Calculated properties

| crystal | space group | functional | formation enthalpy [eV atom⁻¹] |
|---|---|---|---|
| monoclinic BaBi3O4SeI | C2/m, no. 12 | r2SCAN meta-GGA | -1.45 |
| orthorhombic K2Ag2Au | Immm, no. 71 | r²SCAN+rVV10 | -0.08 |